When LaY5Nb2O14 (C2/m) is calculated with PBE (remark: doubtful: the cell and its end members may not have kept one structure), the mixing enthalpy with respect to Cmcm La3NbO7 and Cmcm Y3NbO7 is -16.83 meV/atom.